Computed values

- amorphous indium gallium zinc oxide with an atomic ratio of In:Ga:Zn = 2:3:1, O atom (bonded to 3 Ga; 2.56 Å from the defect) at an O vacancy (charge 0; the missing O was bonded to 1 In and 2 Ga; nearest metals Ga at 1.6 Å, In at 1.7 Å, Ga at 2.8 Å, Ga at 3.2 Å and Ga at 3.6 Å): r2SCAN (remark: such values missed their lab check; a learned potential made the glass; includes a lasting rearrangement of the glass) ¹⁷O quadrupole coupling C_Q (eQV_zz/h) 3.44 MHz, quadrupolar asymmetry 0.74